Computed values

formula & symmetry & case & functional & result \\
\hline
Ti$_{5}$WRu$_{4}$ & No. 123 & neutral Ti monovacancy (VTi) (site 1 of 3), 40-atom supercell, elemental reference states & PET-OMAD-S (machine-learned potential) & E$_{f}$ 3.83 eV \\
(010) GaAl$_{4}$P$_{4}$As surface & No. 44 & 9.7 Å thick film & PBEsol & surface formation energy 0.97 J m-2 \\
Cs$_{2}$BaSrTe$_{2}$F$_{2}$ & No. 99 & - & LDA & modulus of rigidity (Hill average) 15.15 GPa; Hill Young's modulus E$_{H}$ 39.60 GPa; highest phonon frequency at q = 0 for the cell used in the calculation 247.4 cm⁻¹; Voigt-Reuss-Hill Poisson ratio ν$_{VRH}$ 0.307 \\
ScPt$_{12}$Sn$_{3}$ & No. 123 & neutral Sn monovacancy (VSn) (site 2 of 2), 32-atom supercell, elemental reference states & PET-MAD-S 1.6 (machine-learned potential) & E$_{f}$ 2.26 eV \\